With r²SCAN+rVV10, we obtain for PH2Cl (Pnma) a magnetic moment of 0.0 μB per atom. With r²SCAN+rVV10, we obtain for vacancy-ordered double perovskite PtCs2Cl6 a magnetic moment of 0.0 μB per atom. Calculations on Mn2CaO4 (#40) with r²SCAN+U+rVV10 yield a magnetic moment of 0.0 μB per atom. With r²SCAN, we obtain for SrLa4PtSi4 (Cmcm) a magnetic moment of 0.0 μB per atom. Calculations on TiN (#221) with r²SCAN yield a magnetic moment of 0.1 μB per atom. Calculations on Bi6Mn2Sr9O2 (#99) with r²SCAN yield a magnetic moment of 0.0 μB per atom. With r²SCAN+U, we obtain for MoFeMg2O6 (#1) a magnetic moment of 0.0 μB per atom. With r²SCAN, we obtain for ZrAs2O6F2 (#147) a magnetic moment of 0.0 μB per atom. With r²SCAN, we obtain for Ga3Cs (#119) a magnetic moment of 0.0 μB per atom. With r²SCAN, we obtain for Fe2MnP (#82) a magnetic moment of 2.0 μB per atom. Calculations on Ru3Mn3GeAs2 (#189) with r²SCAN yield a magnetic moment of 1.5 μB per atom. Calculations on RuCoLi4O6 (#5) with r²SCAN yield a magnetic moment of 0.0 μB per atom.